DFT results

When an N atom (in C2H6N; bonded to 2 C, and to 2 Zr of the surface) of the adsorbed product of the step SiMe3(NMe2) → SiMe3* + NMe2* on bare (1̄11) surface of monoclinic ZrO₂ (coverage 0.75 × 10¹⁴ cm⁻²) is calculated with HSE06 ΔSCF on r2SCAN+rVV10 geometries (remark: not checked against measurements; the product may have lower forms), the N 1s binding energy shift vs. N bound to 2 C and Si in gas-phase DMATMS is -1.00 eV. When Pt substituting for Al in AlN (charge -3, atom: N with 3 Al at 1.79 to 1.80 Å, 2.5 Å from the defect) is calculated with PBEsol ΔSCF on r2SCAN geometries (remark: such values missed their lab check), the ΔEB(N 1s) relative to the perfect crystal is -2.66 eV. We ran RPBE ΔSCF on r2SCAN+rVV10 geometries on an N atom (bonded to 2 C and Si, and to Si of the surface; one of 2 alike) of intact adsorbed SiH2(NEt2)2 on clean Si-Co-Si trilayer-terminated CoSi₂(111) (coverage 0.91 × 10¹⁴ cm⁻²) (remark: not checked against measurements; partly dissociated, with a bond stretched by over 18%; at best metastable, as a reacted form is lower) and found that its core-level N 1s binding-energy shift (relative to N bonded to 2 C and Si in gaseous SiH2(NEt2)2, after adding the adsorbate-free surface's work function) is 0.04 eV. We ran r2SCAN ΔSCF on P substituting for N in beta-N₄Si₃ (P6₃/m) (charge 0, on the N site with 3 Si at 1.73 to 1.74 Å, atom: N with 3 Si at 1.75 Å, 4.8 Å from the defect) (remark: such values missed their lab check) and found that its ΔEB(N 1s) relative to the same site in the perfect lattice is 0.18 eV, its N 1s BE shift referenced to the mean over N sites in the pristine host is 0.29 eV, its N 1s initial-state CLS vs. the equivalent site in defect-free bulk is 0.27 eV and its final-state term of the N 1s CLS (referenced to the equivalent site in the defect-free bulk) is -0.09 eV. When an N atom (in C6H15HfN2; bonded to 2 C and Hf, and to Hf of the surface; N-C 1.47 to 1.49 Å, N-Hf 2.16 Å, N-surface Hf 2.49 Å) of the adsorbed product of the step O-Hf(NEtMe)3* → O-Hf(NEtMe)(NMeCHMe)* + HNEtMe (earlier: Hf(NEtMe)4 binds at O-H and loses NEtMe as HNEtMe) on monoclinic HfO₂(1̄11) hydroxylated to 2.3 bridged and 2.3 terminal OH groups/nm² (coverage 0.76 × 10¹⁴ cm⁻²) is calculated with HSE06 ΔSCF on r2SCAN+rVV10 geometries (remark: not checked against measurements; the product may have lower forms), the nitrogen 1s core-level shift (CLS) from the N site with 2 C and one Hf as nearest neighbours in an isolated Hf(NEtMe)4 molecule is 0.53 eV. When an N atom (bonded to H, N and C; donating an H bond to O) of intact adsorbed benzotriazole on Ir(111), with a quarter layer of O in fcc hollows (2×2) (coverage 0.98 per nm²) is calculated with RPBE ΔSCF on r2SCAN+rVV10 geometries (remark: not checked against measurements), the core-level N 1s binding-energy shift (relative to N bonded to H, C and N in gaseous benzotriazole, after adding the adsorbate-free surface's work function) is -0.92 eV. When an N atom (in C4H13N2Si; bonded to 2 C and Si) of reacted SiH(NMe2)3 (split into C4H13N2Si (on Si) and C2H6N (on Si)) on clean Si(100)-p(2×2) surface with asymmetric dimers (coverage 0.85 × 10¹⁴ cm⁻²) is calculated with PBEsol ΔSCF on r2SCAN+rVV10 geometries (remark: not checked against measurements; other products may be lower), the N 1s core-level shift (CLS) referenced to N with 2 C and one Si as bonded neighbors in the free tris(dimethylamino)silane (3DMAS) molecule is 0.38 eV. When an N atom (bonded to 3 Si at 1.69 to 1.78 Å; 0.6 Å into the Si from the interface) in a stack of Si(001)–Si₄O₅N₂ interface is calculated with HSE06 ΔSCF (remark: atoms' shifts narrowly missed their lab check; one small model of the interface; includes this model's interface dipole), the N 1s XPS peak shift towards higher binding energy from the average position inside the amorphous Si₄O₅N₂ is -0.91 eV.